At the HSE06 level, a fluorine–nitrogen defect pair (F$_{\mathrm{O}}$–N$_{\mathrm{O}}$) in rutile tin dioxide (#136) (charge +1, spin 1/2, about C2v symmetry, nucleus: Sn with 5 O at 2.03 to 2.07 Å and 1 N at 2.15 Å, 2.15 Å from the atom with the most spin) (remark: the isotropic part lacks core polarization) shows an A(¹¹⁹Sn) principal value (smallest in magnitude) of 234 MHz, an intermediate-magnitude principal value of the ¹¹⁹Sn hyperfine tensor of 236 MHz and a largest-magnitude ¹¹⁹Sn A-tensor principal component of 261 MHz.